Compound & Space group & Case & Method & Bader charge of Hf (one atom 1.9 Å from the defect's centre) [e] & Bader charge of O (one atom 2.4 Å from the defect's centre) [e] & Bader charge of Hf (one atom 2.6 Å from the defect's centre) [e] & Bader charge of O (one atom 2.6 Å from the defect's centre) [e] & Bader charge of O (one atom 2.8 Å from the defect's centre) [e] & Bader charge of O (one atom 2.9 Å from the defect's centre) [e] \\
\hline
monoclinic HfO2 & P21/c & F on O's site next to S on O's site, charge +1, on the O site with 3 Hf at 2.04 to 2.14 Å & DFT (r2SCAN) & 2.54 & -1.30 & 2.66 & -1.35 & -1.35 & -1.35 \\